- BaSb2O4 (P21, monoclinic): r2SCAN meta-GGA magnetic moment 0.00 Bohr magnetons per atom
- Tl2Hg6Te7 (P-421m): r2SCAN meta-GGA magnetic moment 0.00 Bohr magnetons per atom
- arsenic pentoxide (C2/c, monoclinic): r2SCAN meta-GGA magnetic moment 0.00 Bohr magnetons per atom
- Ta2TcB2 (P4/mbm, tetragonal): r2SCAN meta-GGA magnetic moment 0.00 Bohr magnetons per atom
- Li3Ni4NbO8 (C2/m, monoclinic): r²SCAN+U magnetic moment 0.25 Bohr magnetons per atom
- FeInF6 (R-3): r²SCAN+U magnetic moment 0.00 Bohr magnetons per atom
- NdMn6GaGe5 (Amm2): r2SCAN meta-GGA (remark: 4f moments left out) magnetic moment 0.00 Bohr magnetons per atom
- Ta2Ni2Os (I4/mmm): DFT (PBE) magnetic moment 0.00 Bohr magnetons per atom
- NiTi4S8 (F-43m, cubic): r2SCAN meta-GGA magnetic moment 0.00 Bohr magnetons per atom
- LuTaN (P4/nmm, tetragonal): r2SCAN meta-GGA magnetic moment 0.00 Bohr magnetons per atom
- SrAg2MnV2O8 (C2/c, monoclinic): r²SCAN+U (remark: the magnetic order is undecided) magnetic moment 0.36 Bohr magnetons per atom
- NaGeO2F (Pna21, orthorhombic): r2SCAN meta-GGA magnetic moment 0.00 Bohr magnetons per atom